{"compound": "Hg1 In6 Te4", "space_group": "P-1", "method": "r2SCAN+rVV10", "field gradient Vzz (Hg) [×10²¹ V/m²]": -36.3, "field gradient's asymmetry (Hg)": 0.66, "quadrupole coupling size (Hg) [MHz]": 340, "highest NQR line (Hg) [MHz]": 182}
{"compound": "Ga9 Pt2 Y3", "space_group": "Immm", "method": "r2SCAN meta-GGA", "field gradient Vzz (Pt) [×10²¹ V/m²]": -1.07, "field gradient's asymmetry (Pt)": 0.13}
{"compound": "Au1 In1 Pd1 Pt1", "space_group": "Pmmm", "method": "r2SCAN meta-GGA", "field gradient Vzz (Au) [×10²¹ V/m²]": -15.5, "field gradient's asymmetry (Au)": 0.46, "quadrupole coupling size (Au) [MHz]": 205, "highest NQR line (Au) [MHz]": 106}
{"compound": "O7 Os1 Sm3", "space_group": "Cmcm", "method": "r2SCAN meta-GGA", "field gradient Vzz (Os) [×10²¹ V/m²]": 14.2, "field gradient's asymmetry (Os)": 0.49, "quadrupole coupling size (Os) [MHz]": 296, "highest NQR line (Os) [MHz]": 154}
{"compound": "Fe4 Pt1 Rh3", "space_group": "Pmma", "method": "r2SCAN meta-GGA", "field gradient Vzz (Pt) [×10²¹ V/m²]": 2.21, "field gradient's asymmetry (Pt)": 0.30}
{"compound": "Al3 Au1 Co2", "space_group": "P4/mmm", "method": "r2SCAN meta-GGA", "field gradient Vzz (Au) [×10²¹ V/m²]": -8.94, "field gradient's asymmetry (Au)": 0.00}
{"compound": "Ag3 La2 Pt1", "space_group": "Pmm2", "method": "r2SCAN meta-GGA", "field gradient Vzz (Pt) [×10²¹ V/m²]": 27.3, "field gradient's asymmetry (Pt)": 0.62}
{"compound": "Y6Pt2AsSe3", "space_group": "C2/m", "method": "r2SCAN meta-GGA", "field gradient Vzz (As) [×10²¹ V/m²]": 1.73, "field gradient's asymmetry (As)": 0.78}
{"compound": "Cr3 Hf1 Pt12", "space_group": "P4/mmm", "method": "r2SCAN meta-GGA", "field gradient Vzz (Hf) [×10²¹ V/m²]": -2.25, "quadrupole coupling size (Hf) [MHz]": 183, "highest NQR line (Hf) [MHz]": 39.2}
{"compound": "In1 Mo3 Se3", "space_group": "P63/m", "method": "r2SCAN meta-GGA", "field gradient Vzz (In) [×10²¹ V/m²]": 1.11, "field gradient's asymmetry (In)": 0.00, "quadrupole coupling size (In) [MHz]": 20.8, "highest NQR line (In) [MHz]": 3.46}
{"compound": "B2 C1 La1 Pt2", "space_group": "I4/mmm", "method": "r2SCAN meta-GGA", "field gradient Vzz (B) [×10²¹ V/m²]": -1.61, "quadrupole coupling size (B) [MHz]": 1.58, "highest NQR line (B) [MHz]": 0.792, "field gradient Vzz (C) [×10²¹ V/m²]": -2.32}
{"compound": "Fe2 Ir1 Ni6", "space_group": "C2/m", "method": "r2SCAN meta-GGA", "field gradient Vzz (Ir) [×10²¹ V/m²]": -3.30, "field gradient's asymmetry (Ir)": 0.99, "quadrupole coupling size (Ir) [MHz]": 65.2, "highest NQR line (Ir) [MHz]": 37.6}
{"compound": "Hf1 Mn1 Pt2", "space_group": "P4/mmm", "method": "r2SCAN meta-GGA", "field gradient Vzz (Pt) [×10²¹ V/m²]": -13.0, "field gradient's asymmetry (Pt)": 0.00}
{"compound": "ordered Rb3AuI1.5Cl0.5", "space_group": "C2/m", "method": "r2SCAN+rVV10", "field gradient Vzz (Au) [×10²¹ V/m²]": -2.38, "field gradient's asymmetry (Au)": 0.05, "quadrupole coupling size (Au) [MHz]": 31.4, "highest NQR line (Au) [MHz]": 15.7}
{"compound": "Bi1 Pd14 Pt1", "space_group": "Amm2", "method": "r2SCAN meta-GGA", "field gradient Vzz (Pt) [×10²¹ V/m²]": 11.7, "field gradient's asymmetry (Pt)": 0.14, "field gradient's asymmetry (Bi)": 0.11}
{"compound": "Al1 Ir1 O6 Pd1", "space_group": "P-31c", "method": "r2SCAN meta-GGA", "field gradient Vzz (Ir) [×10²¹ V/m²]": 13.2, "field gradient's asymmetry (Ir)": 0.00}
{"compound": "Al1 Pt2 Sc1 Sr1", "space_group": "I-4m2", "method": "r2SCAN meta-GGA", "field gradient Vzz (Pt) [×10²¹ V/m²]": 31.3, "field gradient's asymmetry (Pt)": 0.83}
{"compound": "Au2 Mg4 Sn1", "space_group": "R-3m", "method": "r2SCAN meta-GGA", "field gradient Vzz (Au) [×10²¹ V/m²]": 5.48, "field gradient's asymmetry (Au)": 0.00, "quadrupole coupling size (Au) [MHz]": 72.5, "highest NQR line (Au) [MHz]": 36.2}
{"compound": "Ga1 Pt1 Sm1", "space_group": "Pnma", "method": "r2SCAN meta-GGA", "field gradient Vzz (Pt) [×10²¹ V/m²]": 28.1, "field gradient's asymmetry (Pt)": 0.25}
{"compound": "Pd4AuSe", "space_group": "C2/c", "method": "r2SCAN meta-GGA", "field gradient Vzz (Au) [×10²¹ V/m²]": 3.22, "field gradient's asymmetry (Au)": 0.40, "quadrupole coupling size (Au) [MHz]": 42.6, "highest NQR line (Au) [MHz]": 21.8}
{"compound": "Y4MgAu", "space_group": "F-43m", "method": "r2SCAN meta-GGA", "field gradient Vzz (Au) [×10²¹ V/m²]": 47.2, "field gradient's asymmetry (Au)": 0.00}
{"compound": "Au1 C2 P1 Ta4", "space_group": "P-6m2", "method": "r2SCAN meta-GGA", "field gradient Vzz (Au) [×10²¹ V/m²]": -39.9, "field gradient's asymmetry (Au)": 0.00, "quadrupole coupling size (Au) [MHz]": 528, "highest NQR line (Au) [MHz]": 264, "field gradient Vzz (C) [×10²¹ V/m²]": 0.17}
{"compound": "Ag1 Cl6 Hg1 Rh1", "space_group": "P-31c", "method": "r2SCAN meta-GGA", "field gradient Vzz (Hg) [×10²¹ V/m²]": 8.36, "field gradient's asymmetry (Hg)": 0.00, "quadrupole coupling size (Hg) [MHz]": 78.3, "highest NQR line (Hg) [MHz]": 39.1}
{"compound": "Bi1 Ir1 Mg3", "space_group": "Pmma", "method": "r2SCAN meta-GGA", "field gradient Vzz (Ir) [×10²¹ V/m²]": -25.8, "field gradient's asymmetry (Ir)": 0.40, "quadrupole coupling size (Ir) [MHz]": 510, "highest NQR line (Ir) [MHz]": 262}